Simulation summary

Calculations on MnCo7 intermetallic [Cmm2] with DFT-PBE (remark: doubtful) yield an electron spin polarization in an energy window around EF of -43.24 %. With PET-MAD-S 1.6 (machine-learned potential), we obtain for GaIn2NSb2 [P3m1] an E_form of 0.10 eV/atom. Calculations on vanadium nickel silicide (VNiSi) [F-43m] with DFT-PBEsol yield a density of states within about 0.2 eV of the Fermi energy of 1.322 states/eV per atom, an average Fermi velocity of 1.451 10⁵ m/s, an electron spin polarization in an energy window around EF of 77.58 %, a Hill shear modulus of 79.83 GPa, an E_Hill of 209.2 GPa and a C11 of 269.2 GPa. Calculations on cubic elpasolite CrF6KRb2 with PBE+U yield an E_form of -3.12 eV/atom. With DFT-PBE, we obtain for lead tin selenide (Pb6SnSe7) [I4/mmm] (-1% uniaxial strain along [001]) a unit-cell parameter a of 4.386 Å, a cell parameter along the c axis of 42.94 Å, a density of 7.697 g/cm³, a nearest-neighbor distance averaged over all atoms of 3.052 Å, a smallest first-neighbour distance of selenium of 3.007 Å and a longest Se bond length in the first coordination shell of 3.107 Å. With PBE+D3(BJ), we obtain for molybdenum vanadium sulfide (MoVS4) [P-3m1] a unit-cell parameter a of 3.143 Å, a cell parameter along the c axis of 23.64 Å, a density of 4.519 g/cm³, a nearest-neighbor distance averaged over all atoms of 2.369 Å, a smallest first-neighbour distance of vanadium of 2.339 Å and a longest V bond length in the first coordination shell of 2.344 Å. With SevenNet-0 (machine-learned potential), we obtain for La2ScLuO6 [P3m1] a volume per atom of 14.5 Å³/atom. With DFT-r2SCAN, we obtain for tungsten aluminum nitride (WAlN2) [P3m1] (-1.2% biaxial strain in the (0001) plane) a density of states within about 0.2 eV of the Fermi energy of 0.641 states/eV per atom, an average Fermi velocity of 2.437 10⁵ m/s, a total energy per atom referenced to zero strain of 5.089 meV per atom and an average in-plane stress (σxx + σyy)/2 (tensile > 0) of -6.250 GPa. Calculations on F3Pd4S5 [Imm2] with DFT-PBE yield a unit-cell parameter a of 7.080 Å, a cell length b of 7.453 Å, a cell parameter along the c axis of 9.092 Å, a density of 4.451 g/cm³, a nearest-neighbor distance averaged over all atoms of 2.226 Å and a smallest first-neighbour distance of sulfur of 2.187 Å. Calculations on Ag2Ba2CSe [P-6m2] (at 0.5 GPa) with DFT-PBEsol yield a (V − V0)/V0 of -1.003 %. With PET-OMat-S (machine-learned potential), we obtain for AlAsGaSb [P3m1] (-0.8% biaxial strain in the (0001) plane) a lowest zone-center optical phonon frequency (negative if imaginary) of 53.38 cm^-1. Calculations on FePt2Ni intermetallic [P4/mmm] (-1.2% uniaxial strain along [001]) with EAM (force field) yield a volume per atom of 12.7 Å³/atom.